At the PW6B95-D3(BJ)//ωB97X-D3(BJ) level, the reactant-side complex on the gas-phase abstraction pathway from Nb(CH3)3Cl2 + H to Nb(CH2)(CH3)2Cl2 + H2 (total electron spin 1/2) (remark: not checked against measurements) shows a ΔH(298 K) relative to separated reactants of -1.5 kJ mol⁻¹.
At the rev-vdW-DF2 level, the reaction H2* → 2 H* on Ir(211) precovered with 2.2 (Cp) per nm² (1.82 nm² cell) (remark: this method missed its lab check on clean surfaces' barriers; it may split as it lands; the saddle is mainly another motion than the bond's breaking) shows an activation barrier relative to the adsorbed reactant of 0.11 eV.
At the CCSD(T)//ωB97X-D3(BJ) level, the gas-phase formation of Nb(C2H5)(CH3)3Cl and Zn(C2H5)Cl from Nb(CH3)3Cl2 and Zn(C2H5)2 via ligand exchange (remark: not checked against measurements) shows a ΔrH(298 K) of 14.5 kJ mol⁻¹.
At the PBEsol on HSE06 geometries level, Co incorporated on the Al sublattice (Co_Al) in sapphire (Al2O3) (charge -2, spin 1, about C3 symmetry, nucleus: Co with 6 O at 2.04 to 2.18 Å, part of the defect and with the most spin) (remark: transition-metal guests' couplings missed their lab check; the orbital term is left out, and may be large) shows an A_iso(⁵⁹Co) of -161 MHz and an axial hyperfine interaction constant b for Co-59 (A∥ = a + 2b) of -4.07 MHz.